potassium metaarsenate (KAsO<sub>3</sub>) (space group Immm, no. 71)
functional: r²SCAN
remark: doubtful
hole effective mass m<sub>h</sub>* harmonically averaged over directions: 2.806 m0

antifluorite dimagnesium carbide, -2.25% biaxial (001) strain at constant perpendicular cell length
functional: optB88-vdW
hole effective mass m<sub>h</sub>* harmonically averaged over directions: 0.664 m0

SbS<sub>2</sub> (space group C2/m, no. 12), (001) biaxial strain, ε = +3%
functional: GLLB-SC
hole effective mass m<sub>h</sub>* harmonically averaged over directions: 0.446 m0

K2Sn2O5 (space group C2/m)
functional: mBJ
remark: doubtful
hole effective mass m<sub>h</sub>* harmonically averaged over directions: 6.707 m0

ordered Mo<sub>0.75</sub>W<sub>0.25</sub>Te<sub>2</sub> (space group Imm2, no. 44), (010) biaxial strain, ε = +0.75%
functional: MS2
hole effective mass m<sub>h</sub>* harmonically averaged over directions: 1.378 m0

Ca<sub>2</sub>Cu<sub>4</sub>SiGeS<sub>8</sub> (space group Amm2, no. 38)
functional: MS1
hole effective mass m<sub>h</sub>* harmonically averaged over directions: 0.895 m0

6H-Ta<sub>2</sub>SrBa<sub>3</sub>O<sub>9</sub>
functional: r²SCAN
remark: doubtful
hole effective mass m<sub>h</sub>* harmonically averaged over directions: 4.650 m0

C<sub>6</sub>H<sub>2</sub>Br<sub>2</sub>N<sub>2</sub>O (space group P2<sub>1</sub>2<sub>1</sub>2<sub>1</sub>, no. 19), P = 2 GPa
functional: rev-vdW-DF2
remark: doubtful
hole effective mass m<sub>h</sub>* harmonically averaged over directions: 7.239 m0